We ran DFT (r2SCAN) on amorphous Si80Zr9B6Ca5 oxynitride with 75% N (remark: a learned potential made the glass) and found that its ε(0) is 9.09.
We ran DFT (r2SCAN) on 33.3Ta2O5–66.7TeO2 glass (mol%) (remark: a learned potential made the glass) and found that its ε(0) is 21.0.
We ran DFT (r2SCAN) on H37Si35C28 glass (mass density 2.169 g cm⁻³) (remark: a learned potential made the glass) and found that its ε(0) is 7.94.
When amorphous La70Zr30 oxynitride with 30% N is calculated with DFT (r2SCAN) (remark: a learned potential made the glass), the ε(0) is 25.8.
When 43.9Ta2O5–56.1TiO2 glass (mol%) is calculated with DFT (r2SCAN) (remark: a learned potential made the glass), the ε(0) is 22.0.
We ran DFT (r2SCAN) on 51.7SiO2–33.3MgO–9.8Al2O3–5.2B2O3 glass (mol%) (remark: a learned potential made the glass) and found that its ε(0) is 6.27.
When amorphous Si48B27Ca25 oxide is calculated with DFT (r2SCAN) (remark: a learned potential made the glass), the ε(0) is 6.10.
We ran DFT (r2SCAN) on 42.9La2O3–35.7TiO2–14.3ZrO2–7.1SiO2 glass (mol%) (remark: a learned potential made the glass) and found that its ε(0) is 23.6.
We ran DFT (r2SCAN) on 82.4SiO2–17.6B2O3 glass (mol%) (remark: a learned potential made the glass) and found that its ε(0) is 3.69.
When amorphous Si54Al26La20 oxide is calculated with DFT (r2SCAN) (remark: a learned potential made the glass), the ε(0) is 7.75.
We ran DFT (r2SCAN) on a-Si24.4B13.2O49.9N12.5 (remark: a learned potential made the glass) and found that its ε(0) is 4.35.
When 72.6SiO2–19.7B2O3–7.6Al2O3 glass (mol%) is calculated with DFT (r2SCAN) (remark: a learned potential made the glass), the ε(0) is 3.83.